PET-MAD-S 1.6 (machine-learned potential) predicts that ordered Ge<sub>0.5</sub>Sn<sub>0.5</sub>O<sub>2</sub> in P2<sub>1</sub>/c, #14 (under biaxial strain of +0.8% in the (001) plane) has a cell volume per atom of 11 A^3/atom. r2SCAN predicts that Y<sub>4</sub>Sb<sub>2</sub>S<sub>3</sub> in P-43m, #215 (remark: doubtful: the gap is so narrow that the bands may be inverted) has a directionally averaged hole effective mass (harmonic mean) of 0.140 m_e. AM05 predicts that In<sub>2</sub>GaAl<sub>3</sub>N<sub>6</sub> in Cm, #8 has a theoretical smallest direct gap of 1.646 eV. LDA predicts that ordered GaSe<sub>0.5</sub>S<sub>0.5</sub> in P-6m2, #187 (P-6m2 ordered phase, 0% dissimilar pairs) (remark: doubtful: it includes the strain energy of another functional's geometry) has an E<sub>form</sub> of -0.6 eV per atom.